r2SCAN on HSE06 geometries run on alpha-Al2O3 (space group R-3c), Cr on Al's site, charge +1, spin 1, about C1 symmetry, nucleus: Al with 6 O at 1.83 to 2.01 Å, 2.83 Å from the atom with the most spin, mean of 2 alike (remark: the sign means little, as η is near 1) finished: ²⁷Al C_Q = -2.11 MHz
r2SCAN with semicore states run on amorphous gallium-zinc oxide (1:1 Ga:Zn), Zn atom (bonded to 5 O at 1.92 to 2.32 Å), defect-free, melt-quenched sample 4 (remark: such values missed their lab check; a learned potential made the glass; the sign means little, as η is near 1) finished: ⁶⁷Zn quadrupole coupling C_Q (eQV_zz/h) = -20.1 MHz
TASK on r2SCAN geometries run on bulk InP (F-43m) in which 3.12% of the indium sites are occupied by manganese (impurity density 6.1×10²⁰ cm⁻³), periodic array of neutral dopants, undoped r2SCAN+rVV10 lattice, site symmetry -43m, no SOC (remark: not checked against measurements) finished: Fermi level position below the valence band maximum = 0.095 eV, conduction band edge energy measured from the Fermi level = 1.915 eV
rev-vdW-DF2 run on HCOOH* on C₆H₆-precovered Mo(321), 1.2 C₆H₆ nm⁻², surface cell area 1.67 nm² finished: shortest O–Mo bond length between adsorbate and surface = 2.01 Å, shortest C–Mo bond length between adsorbate and surface = 2.28 Å, longest O–C bond in the adsorbed species = 1.46 Å, internal C-H bond length of the adsorbate = 1.10 Å, internal O-H bond length of the adsorbate = 0.99 Å
PBEsol on r2SCAN geometries run on MoC (space group P-6m2), dissolved Ge, rich limits set by the pure elements or spontaneous vacancies, ignoring other compounds (remark: the same calculation in r2SCAN missed its lab check; this route is in doubt) finished: activation energy for Mo-vacancy-mediated diffusion at equilibrium under Mo-rich conditions, referenced to the most stable site = 10.28 eV, activation energy for Mo-vacancy-mediated diffusion at equilibrium under C-rich conditions, referenced to the most stable site = 8.93 eV
DFT (r2SCAN) run on substitutional S at the C site near the interface between SiO₂ and the polar faces of 4H-SiC, site bound to 4 Si in 4H-SiC, 1.2 Å from interface 1, where its (0001) silicon face meets SiO₂ (remark: one site in one model; shallow levels aren't counted) finished: equilibrium charge state for E_F = E_VBM of 4H-SiC = 2 e, equilibrium charge state at E_F = E_C in 4H-SiC = 0.00 e
transition-state theory on PBEsol run on a single Al adatom at a B step (with a triangular microfacet) of Rh(111) (remark: the same calculation in r2SCAN+rVV10 missed its lab check on barriers; the prefactor is assumed, and may be tenfold off) finished: step-edge exchange rate per path for adatom descent at 25 °C = 480000 s⁻¹, step-edge exchange rate per path for adatom descent at 100 °C = 1.2e+07 s⁻¹, step-edge exchange rate per path for adatom descent at 250 °C = 4.5e+08 s⁻¹, step-edge exchange rate per path for adatom descent at 400 °C = 3.4e+09 s⁻¹
a mean-field microkinetic model on r2SCAN+rVV10//rev-vdW-DF2 (worse than guessing on published processes) run on thermal ALD of Ni on Ni(111) from Ni(EtCp)2, then O3, then H2, doses: 10 Pa for 2 s then 100 Pa for 10 s then 100 Pa for 10 s, with 5 s purges (remark: this model missed its lab check; the model has no sink for the precursor's carbon, so any that stays limits growth; no growth of Ni, with solid C favoured; that may be false, as this functional puts deposition too far uphill) finished: net areal density of Ni atoms added per cycle at 100 °C = 0.14 atoms/nm²